DFT results

wurtzite GaN (space group P63mc), As on N's site next to Li on Ga's site, charge +1, spin 1/2, about C1 symmetry, nucleus: Ga with 4 N at 1.91 to 2.26 Å and 1 Li at 2.51 Å, 4.02 Å from the atom with the most spin by DD-PBE0 on HSE06 geometries (remark: a lower, rearranged state exists; the isotropic part lacks core polarization) -> isotropic hyperfine parameter a(⁶⁹Ga) 15.6 MHz, ⁶⁹Ga anisotropic hyperfine parameter b (A∥ = a + 2b) 2.20 MHz
monoclinic Ga2O3, complex of a vacancy on the Ga sublattice and an In atom occupying a Ga lattice site, charge -1, spin 1, on the Ga site with 4 O at a mean 1.84 Å and the Ga site with 6 O at a mean 2.00 Å, about Cs symmetry, nucleus: Ga with 6 O at 1.97 to 2.00 Å, part of the defect, 3.78 Å from the atom with the most spin by PBEsol on HSE06 geometries (remark: the isotropic part lacks core polarization) -> isotropic hyperfine parameter a(⁶⁹Ga) -10.7 MHz, ⁶⁹Ga anisotropic hyperfine parameter b (A∥ = a + 2b) 0.34 MHz